## Mn adatom at a close-packed Cu(100) step
transition-state theory on RPBE with r2SCAN+rVV10's prefactor results
remark: the same calculation in r2SCAN+rVV10 missed its lab check on barriers; the prefactor is assumed, and may be tenfold off
per-path rate constant for interlayer exchange down the step at 25 °C: 120000 s⁻¹
per-path rate constant for interlayer exchange down the step at 100 °C: 3.9e+06 s⁻¹
per-path rate constant for interlayer exchange down the step at 250 °C: 2e+08 s⁻¹
per-path rate constant for interlayer exchange down the step at 400 °C: 1.7e+09 s⁻¹